Formula, Symmetry, Theory, Result
Br7K3Ti, "Cm, monoclinic", r²SCAN+rVV10, b-axis electron effective mass 6.4 m₀; electron effective mass along [10−1] 7.7 m₀; effective electron mass at 13° to the [101] direction 8.8 m₀
IrO6Sc2, "P4_2/mnm, tetragonal", r2SCAN meta-GGA, in-plane (ab) electron effective mass 1.7 m₀; c-axis electron effective mass 3.0 m₀